With r²SCAN+rVV10, we obtain for a (104)-oriented Cu3GeS4 surface in I-42m a surface energy σ of 0.74 J/m^2.
With r²SCAN+rVV10, we obtain for LuCuZn2Te4 in R3m a theoretical min. direct gap of 1.45 eV.